Task: estimate the r²SCAN+rVV10 with HSE06 band edges result for Im-3m Fe(110) on P4/nmm Ba2OTe(001) (remark: this method failed a lab check: a barrier's change between two metals on one substrate).
Answer: Schottky barrier Φ_n -0.0203 eV and Schottky barrier Φ_p 2.44 eV

Q: What does r²SCAN+rVV10 give for the cubic GeTe(110)/ZnCl2(010) interface?
A: The interface separation energy is 0.355 J/m2, the minimum interfacial distance is 2.55 Å and the interface dipole potential step ΔV is -1.21 eV.

Q: What does r²SCAN+rVV10 give for the FeAl3Si2(001)/Au(100) interface, coincidence cell 2?
A: The interface separation energy is 3.56 J/m2, the minimum interfacial distance is 2.53 Å and the contact potential difference (CPD) is -0.437 eV.

Q: What does r²SCAN+rVV10 give for the ScAlN2(010) [wurtzite (10-10)]/NiTiO3(10-11) interface?
A: The interface separation energy is 2.32 J/m2, the minimum interfacial distance is 1.90 Å and the interface dipole potential step ΔV is -1.82 eV.

In experiments on LaSF (P4/nmm), the density is 5.581 g/cm³ (tetragonal PbFCl type, X-ray density).
Task: estimate the r²SCAN+rVV10 result for LaSF (lanthanum fluoride sulfide) (P4/nmm).
Answer: mass density 5.57 g/cm^3, signed distance to the hull of all other phases (positive above) -49 meV per atom and cohesive energy per atom 6.23 eV per atom

Task: estimate the r²SCAN+rVV10 result for Pnma BaCu2S2(101) on Fm-3m SrF2(111).
Answer: interface separation energy 0.582 J/m2 and minimum interfacial distance 2.76 Å

Task: estimate the r²SCAN+rVV10 result for the Cu(100)/ZnTiO3(10-14) interface, coincidence cell 2.
Answer: minimum interfacial distance 1.96 Å and interface dipole potential step ΔV -0.506 eV

Task: estimate the r²SCAN+rVV10 result for P4/mbm YB4(100) on Fddd RuGa2(001).
Answer: minimum interfacial distance 2.25 Å and interface dipole potential step ΔV -0.716 eV

Q: What does r²SCAN+rVV10 give for the Pd(111)/SnO2(110) interface, coincidence cell 3?
A: The minimum interfacial distance is 1.98 Å and the interface dipole potential step ΔV is -1.13 eV.

Q: What does r²SCAN+rVV10 with HSE06 band edges give for NaCl(100) grown on Bi2Te3(0001)?
A: The ΔE_v (film relative to the substrate) is -2.18 eV and the ΔE_c (film relative to the substrate) is 4.24 eV.

Q: What does r²SCAN+rVV10 give for the TaO2(100)/Cu2ZnGeSe4(103) interface (remark: this method failed a lab check: work of separation)?
A: The interface separation energy is 0.761 J/m2.

Task: estimate the r²SCAN+rVV10 with HSE06 band edges result for KBiS2(10-14) grown on ZnTe(110).
Answer: ΔE_v (film relative to the substrate) -0.867 eV and ΔE_c (film relative to the substrate) -1.21 eV